Computed values

crystal  space group  system  functional  remark  result
Zr  P6_3/mmc, No. 194  interstitial fluorine (F_{i}) diffusion, near-isotropic diffusion, value for the slowest direction  r2SCAN + harmonic transition-state theory  not checked against measurements  log10 diffusivity (m²/s, T = 100 °C) -24.3; log10 diffusivity (m²/s, T = 400 °C) -16.3; log10 diffusivity (m²/s, T = 800 °C) -12.6; Arrhenius activation energy Ea of diffusion at 400 °C 1.33 eV; common logarithm of the diffusion frequency factor D₀ in m²/s at 400 °C -6.4
indium at the Σ7 (321)[-111] symmetric tilt grain boundary in body-centered cubic molybdenum  -  area per solute atom of 0.93 nm²  r2SCAN  this method missed its lab check  E_seg at the most favorable segregation site, relative to a substitutional site in bulk Mo (negative if bound) -0.91 eV
the reaction Mo((CH3)3CN)2(N(CH3)2)2* → Mo((CH3)3CN)(N(CH3)2)2* + (CH3)3CN* on Si-terminated tetragonal MoSi2(112) precovered with 19.4 Mo per nm²  -  1.65 nm² cell  harmonic transition-state theory on r2SCAN+rVV10//rev-vdW-DF2  the same calculation in rev-vdW-DF2 missed its lab check on clean surfaces' barriers; an adsorbed state may be short-lived; only an estimate, as no saddle converged; may be too fast, as any rise to the separated fragments isn't counted  200 °C forward rate constant, log10(k/s⁻¹) 10.0; 300 °C forward rate constant, log10(k/s⁻¹) 10.8; 400 °C forward rate constant, log10(k/s⁻¹) 11.3
Bi3 Sb1 Te6  R-3m, No. 166  C_{i} center, alloy with an ordered atomic arrangement  HSE06  -  r_min(C–Sb), charge state q = +4 2.19 Å; r_min(C–Te), charge state q = +1 2.07 Å; r_min(C–Te), charge state q = -2 2.10 Å
amorphous Ga-Zn oxide (Ga:Zn = 2:1)  -  O atom (of a hydroxyl; neighbours Ga at 1.92 Å (which has 4 O), Zn at 2.05 Å (3 O), Zn at 2.28 Å (5 O); H at 1.008 Å; 1.01 Å from the defect) at interstitial H (charge -1; as a hydroxyl; nearest metals Ga at 2.3 Å, Zn at 2.4 Å, Ga at 2.5 Å, Ga at 2.5 Å and Zn at 2.7 Å)  HSE06 ΔSCF on r2SCAN geometries  a learned potential made the glass; metals trap two of the electrons; includes a lasting rearrangement of the glass; without the cell's charged background, about 0.2 eV higher per unit of positive charge  O 1s core-level shift (CLS) from the mean O binding energy in the pristine film 0.85 eV
Q³ α-cristobalite SiO2(101) surface (4.9 SiOH nm⁻²)  -  band of the Si-O stretch of OH bonded to Si (mixed with the motion of the slab's own bonds; the higher in wavenumber of 2 such; one mode per cell) at the reacting site after the step O-HfCl3* + iPrOH → O-HfCl2(OiPr)* + HCl (earlier: HfCl4 binds at O-H and loses Cl as HCl), lateral cell size 1.6 nm²  r2SCAN+rVV10  the product may have lower forms  average bond length for the stretching mode 1.614 Å; bond-projected interatomic force constant in Cartesian coordinates 29.2 eV/Å²; weight of the assigned motion in the band 77 %
Ru(acac)3* -> Ru(CH3C(O)CHC(CH2)O)(acac)2* + H* on Ru(10-15), NH precoverage 5.9 per nm²  -  1.69 nm² cell, acac: acetylacetonate  r2SCAN+rVV10//rev-vdW-DF2  the same calculation in rev-vdW-DF2 missed its lab check on clean surfaces' barriers; the layer rearranges into a higher form than its reference, and a lower one may exist; the search may have missed a lower arrangement of the layer  barrier height from the adsorbed reactant to the transition state 0.43 eV; transition-state energy referenced to the vapour-phase reactant -2.69 eV; transition-state destabilization relative to the clean surface, both energies referenced to the gas (positive = less stable) 3.29 eV
Ge,Ti-codoped polar orthorhombic ZrO2 (Pca2₁) with 6.25% Ge and 6.25% Ti on the cation sites  -  stress-free, Zr28Ge2Ti2O64 SQS supercell, one configuration  HSE06  the polar phase is strongly distorted; linear only in small fields  average clamped static dielectric constant 31.2; static dielectric constant along the long a axis at fixed strain 20.4; εb at fixed strain (static) 32.9; static dielectric constant parallel to the polarization axis c at constant strain 40.3
bare InP (110) substrate  -  Si atom (bonded to N and 3 C) of intact adsorbed SiMe3(NMe2), surface concentration Γ = 0.68 nm⁻²  HSE06 ΔSCF on r2SCAN+rVV10 geometries  not checked against measurements  ΔBE(Si 2p3/2) vs. Si bonded to N and 3 C in Me3SiNMe2(g) 0.20 eV
Ag substituting for Co at the coincidence interface of Si-terminated CoSi2(111) with Ta-terminated WC-type TaN(0001)  -  substituting on the most open Co site, one solute atom per 0.86 nm², matched at 7:12 surface cells, rotated by 10.9°, TaN strained by -2.2% and -2.2%  r2SCAN  not checked against measurements; an idealized interface, with no sites tried inside the TaN  segregation energy from substitutional solution in the CoSi2 bulk (negative when the solute is bound) -0.54 eV
hydroxylated hexagonal La2O3(0001) at a coverage of 10.0 OH per nm²  -  gain peak (mostly the antisymmetric C-H stretch of CH3 bonded to Si) in the infrared difference spectrum (after less before, reacting groups only, field normal to the surface, 20 cm-1 line width) of the step O-H* + SiMe3(NMe2) → O-SiMe3* + HNMe2, lateral cell size 1.2 nm²  r2SCAN+rVV10  such values missed their lab check in r2SCAN+rVV10; one of several forms of this termination; the product may have lower forms  harmonic normal-mode frequency 3087 cm⁻¹
amorphous multicomponent oxide with In, Ga and Zn cations in a mole ratio of 2:1:3  -  O atom (bonded to 1 Ga and 2 Zn; 2.46 Å from the defect) at an O vacancy holding one H (charge -1; as H on metal; the missing O was bonded to 1 In, 1 Ga and 1 Zn; nearest metals Zn at 1.7 Å, Ga at 1.7 Å, In at 2.3 Å, In at 2.8 Å and Zn at 3.2 Å)  r2SCAN  such values missed their lab check; a learned potential made the glass; it may ionize in a larger cell; metals trap two of the electrons, and in HSE06 such forms are almost never as stable as charge +1; the sign means little, as η is near 1  NQCC C_Q for ¹⁷O -4.50 MHz; EFG tensor asymmetry 0.98